DFT results

lone Co adatom on a suspended h-BN sheet, one layer thick, with a tetravacancy of one N and its three neighbours, its 6 edge atoms each saturated with one H (at the saddle point for penetration through the sheet) was studied in r2SCAN+rVV10, where its shortest Co-H distance equals 2.01 Å.